Task: estimate the r2SCAN+rVV10 result for a film of P63/mmc Ru(0001) on F-43m CdTe(110) (remark: this method failed a lab check: work of separation).
Answer: separation work 1.69 J/m2

Task: estimate the r2SCAN+rVV10 result for Cmcm CrB(111) on Pm-3m ThTe(110).
Answer: separation work 2.56 J/m2, d_min (film–substrate) 2.45 Å and contact potential difference 2.54 eV

Task: estimate the r2SCAN+rVV10 result for Fm-3m LiF(100) on P312 SrGeTeO6(11-20).
Answer: separation work 0.674 J/m2, d_min (film–substrate) 1.86 Å and interface dipole (ID) -1.29 eV

Q: What does r2SCAN+rVV10 give for a film of Pmc21 AlInN2(010) [wurtzite (10-10)] on R-3c Cr2O3(01-12)?
A: The separation work is 1.39 J/m2, the d_min (film–substrate) is 2.10 Å and the interface dipole (ID) is -0.582 eV.

Task: estimate the r2SCAN+rVV10 result for a film of P4/nmm TaMoN(001) on P-3m1 SrMg2Sb2(10-11) (remark: this method failed a lab check: work of separation).
Answer: separation work 0.760 J/m2

Q: What does r2SCAN+rVV10 give for a film of P-3m1 SrMg2Bi2(0001) on I-42d CdSiAs2(110)?
A: The separation work is 0.678 J/m2, the d_min (film–substrate) is 2.51 Å and the interface dipole (ID) is -1.20 eV.

Task: estimate the r2SCAN+rVV10 result for a film of Pm-3m HfIr3(110) on Fm-3m Au(110), coincidence cell 4.
Answer: separation work 4.19 J/m2, d_min (film–substrate) 2.76 Å and contact potential difference -0.857 eV

Task: estimate the r2SCAN+rVV10 result for a film of Fm-3m Pd(110) on I41/amd LuVO4(100) (remark: this method failed a lab check: work of separation).
Answer: separation work 1.02 J/m2

Q: What does r2SCAN+rVV10 give for a film of P63/mmc Ta2AlC(0001) on R-3m Bi2Se3(0001) (remark: this method failed a lab check: work of separation)?
A: The separation work is 2.61 J/m2.

Task: estimate the r2SCAN+rVV10 result for I-4 ZnGa2Te4(100) on Pm-3m BaSnO3(100).
Answer: separation work 0.289 J/m2, d_min (film–substrate) 2.85 Å and interface dipole (ID) -0.554 eV

Q: What does r2SCAN+rVV10 give for P4/mmm K2PdCl4(100) on Fm-3m SrF2(111)?
A: The separation work is 0.205 J/m2, the d_min (film–substrate) is 2.71 Å and the interface dipole (ID) is -0.852 eV.

Q: What does r2SCAN+rVV10 give for a film of Fm-3m NdSe(100) on I-4 ZnIn2Se4(100) (remark: this method failed a lab check: work of separation)?
A: The separation work is 1.04 J/m2.

Task: estimate the r2SCAN+rVV10 result for a film of P21/m HfSe3(10-1) on I4/mmm La2O2Te(103).
Answer: separation work 0.710 J/m2, d_min (film–substrate) 2.09 Å and interface dipole (ID) 1.14 eV

Q: What does r2SCAN+rVV10 give for PbWO4(101) covered by Pd(001) (remark: this method failed a lab check: a work of adhesion's change between two substrates)?
A: The ideal work of separation (W_sep) is 0.940 J/m2, the interfacial work of adhesion (bounded above by 2γ of the metal) is 0.939 J/m2 and the Young–Dupré contact angle is 124 °.

Task: estimate the r2SCAN+rVV10 result for a film of P213 CoSi(110) on Pnma Ru2Si(010).
Answer: separation work 3.84 J/m2, d_min (film–substrate) 2.32 Å and contact potential difference 0.151 eV

Task: estimate the r2SCAN+rVV10 result for a film of P2/c Lu2WO6(001) on R-3 MgTiO3(10-14).
Answer: separation work 2.16 J/m2, d_min (film–substrate) 1.89 Å and interface dipole (ID) -0.350 eV

Q: What does r2SCAN+rVV10 give for a film of P4/mmm FeNi(101) on Pm-3m TmTl(111)?
A: The separation work is 2.81 J/m2, the d_min (film–substrate) is 2.65 Å and the contact potential difference is 0.506 eV.

Q: What does r2SCAN+rVV10 give for Mo2N(001) covered by CuZn(110)?
A: The ideal work of separation (W_sep) is 2.77 J/m2, the interfacial work of adhesion (bounded above by 2γ of the metal) is 2.77 J/m2, the Young–Dupré contact angle is 44.2 ° and the metal–substrate distance is 2.27 Å.

Q: What does r2SCAN+rVV10 give for a film of I4/mcm Cr5B3(101) on F-43m ZnSe(110) (remark: this method failed a lab check: work of separation)?
A: The separation work is 1.84 J/m2.

Task: estimate the r2SCAN+rVV10 result for a film of Pnma SrIn2O4(100) on P63/mmc WSe2(0001).
Answer: separation work 0.620 J/m2, d_min (film–substrate) 2.76 Å and interface dipole (ID) 0.604 eV

Task: estimate the r2SCAN+rVV10 result for a film of Pnma Li3PO4(101) on Pm-3m BaSnO3(100).
Answer: separation work 1.20 J/m2, d_min (film–substrate) 1.99 Å and interface dipole (ID) 0.412 eV

Q: What does r2SCAN+rVV10 give for a film of Fm-3m MgO(100) on P3121 Te(10-10)?
A: The separation work is 0.350 J/m2, the d_min (film–substrate) is 3.00 Å and the interface dipole (ID) is -0.168 eV.

Task: estimate the r2SCAN+rVV10 result for a film of I4/mmm Pt2Si(101) on Fm-3m VN(100).
Answer: separation work 1.49 J/m2, d_min (film–substrate) 2.19 Å and contact potential difference 1.24 eV

Q: What does r2SCAN+rVV10 give for a film of I41/a SrMoO4(001) on R-3m LiCoO2(10-14)?
A: The separation work is 0.890 J/m2, the d_min (film–substrate) is 1.95 Å and the interface dipole (ID) is -0.153 eV.